First-principles data

pristine Mo(110), surface Mo atom (bonded to 10 Mo, and to O of the adsorbate; 0.1 Å above the adsorbate-free surface's top heavy atom; one of 3 alike) beside reacted RuO4 (split into ORu (on Mo) and 3 × O (on Mo)), coverage 0.89 per nm² / r2SCAN+rVV10 (remark: other products may be lower) / d_min(Mo–Mo) 2.66 Å / upper end of the Mo–Mo bond-length range 3.24 Å / bond length between surface Mo and adsorbate O 2.01 Å